{"formula": "AlMnV", "sg": "P4/nmm", "xc": "r2SCAN meta-GGA", "Bader volume averaged over V sites [Å^3]": 12.4, "Bader volume averaged over Mn sites [Å^3]": 15.9, "Bader volume averaged over Al sites [Å^3]": 13.5}
{"formula": "Pt2MgBa3O9", "sg": "P6_3/mmc", "xc": "r2SCAN meta-GGA", "Bader volume averaged over Ba sites [Å^3]": 22.1, "Bader volume averaged over Mg sites [Å^3]": 4.5, "Bader volume averaged over Pt sites [Å^3]": 11.5, "Bader volume averaged over O sites [Å^3]": 12.7}